Computed values

Task: estimate the HSE06+rVV10 on r2SCAN+rVV10 geometries result for one Pt atom on free-standing monolayer 1T-HfSe2 with two Se vacancies, one in each face and as close as they can be (remark: not checked against measurements; may not be converged; the empty opening is metastable; leaving the opening costs more).
Answer: penetration barrier through the sheet from the landing site 0.96 eV

Q: What does r2SCAN+rVV10 give for one Ag atom on free-standing pristine monolayer 1H-WS2 (remark: not checked against measurements)?
A: The penetration barrier through the sheet from the landing site is 7.30 eV.

Q: What does rev-vdW-DF2 on r2SCAN+rVV10 geometries give for 1T-ZrS2 monolayer, free-standing, with one top-side S point vacancy and one Pt atom (remark: not checked against measurements)?
A: The Eb(top→bottom) through the sheet, referenced to the landing site is 2.43 eV and the activation energy for passing through the sheet from below, starting from the landing site is 1.11 eV.

Q: What does RPBE on rev-vdW-DF2 geometries give for single Pt atom on freestanding pristine monolayer NbS2 in the 1H phase (remark: not checked against measurements)?
A: The penetration barrier through the sheet from the landing site is 2.22 eV and the activation energy for penetration of the sheet from its lowest-energy site is 2.16 eV.

Q: What does rev-vdW-DF2 on r2SCAN+rVV10 geometries give for one K atom on free-standing monolayer InSe with one Se vacancy in the upper face (remark: not checked against measurements)?
A: The Eb(top→bottom) through the sheet, referenced to the landing site is 2.85 eV and the activation energy for passing through the sheet from below, starting from the landing site is 3.10 eV.

Q: What does rev-vdW-DF2 give for single Ca atom on freestanding pristine monolayer TaS2 in the 1H phase (remark: not checked against measurements)?
A: The penetration barrier through the sheet from the landing site is 5.25 eV.

Q: What does r2SCAN+rVV10 give for one Pt atom on free-standing monolayer 1H-MoTe2 with one Te vacancy in the upper face (remark: not checked against measurements; from below, a trap on the path costs more to leave)?
A: The Eb(top→bottom) through the sheet, referenced to the landing site is 3.27 eV and the activation energy for passing through the sheet from below, starting from the landing site is 0.49 eV.

Task: estimate the rev-vdW-DF2 on r2SCAN+rVV10 geometries result for one Cu atom on free-standing monolayer 1H-MoS2 with three empty S columns about one ring (remark: not checked against measurements; leaving the opening costs more).
Answer: penetration barrier through the sheet from the landing site 1.31 eV